| formula | symmetry | case | functional | result |
|---|---|---|---|---|
| CaFeIrGe2 | I-4m2 | - | SevenNet-l3i5 (machine-learned potential) | lowest ω_opt(Γ) (< 0 if imaginary) 95.84 cm⁻¹ |
| CrHfCN | P21/c | - | r2SCAN | formation enthalpy -0.9 eV per atom |
| ordered SnSe0.5Te0.5 | - | nanosheet | sX-LDA | computed direct band gap 0.767 eV |
| Li3SO4F | P-43m | - | HSE06+BSE | binding energy E_bind of the lowest momentum-direct exciton 2.149 eV; lowest bright exciton energy 7.589 eV; n at 589 nm including e–h interaction 1.593 |
| B2PAs | I-42d | - | DD-RSH-CAM | computed direct band gap 2.026 eV |
| CePtSi | I41md | - | SevenNet-0 (machine-learned potential) | cell volume per atom 21 Å^3/atom |
| Mg4La2PtAg | Amm2 | - | HSE06 | cell volume per atom 24 Å^3/atom |
| SnSbSe2 | P21/m | - | r2SCAN | formation enthalpy -0.3 eV per atom |